With ωB97M-V//ωB97X-D3(BJ), we obtain for the gas-phase reaction IrF3Cl⁻ → IrF3 + Cl⁻ (remark: not checked against measurements) a dissociation energy at 0 K of 3.67 eV.
With ωB97M-V//ωB97X-D3(BJ), we obtain for the gas-phase dissociation CdO⁺ → Cd⁺ + O (remark: not checked against measurements) a dissociation energy at 0 K of 1.22 eV.